First-principles data

## amorphous SiO2 with 4.1 OH per nm², reaction O-H* + MoO2Cl2 → O-MoO2Cl* + HCl at a full inhibitor layer of acetylacetone (enol) (bound by Hacac → C5H7O2* + H*; 0.7 per nm²), 1.45 nm² cell, gas at 10 Pa
transition-state theory on r2SCAN+rVV10 results
remark: not checked against measurements; one patch of a glass that a learned potential made; the slab has a lower form; with estimated vibrations
log10 of net reaction events per site per second at 250 °C, disregarding competing reactions: 1.9
log10 of net reaction events per site per second at 400 °C, disregarding competing reactions: 1.5
log10 of net reaction events per site per second at 550 °C, disregarding competing reactions: 1.2